Simulation summary

Ti<sub>3</sub>Mn<sub>6</sub>Al<sub>2</sub>Si<sub>2</sub> in R-3m by GGA-PBEsol (remark: the magnetic order is undecided) → largest atom-resolved magnetic moment 1.14 μB, saturation magnetic polarisation J<sub>s</sub> 0.30 T, magnitude of the spin polarisation of the Fermi-level density of states 95 %, energy of the lowest non-ferromagnetic order relative to the ferromagnetic state 2 meV per magnetic atom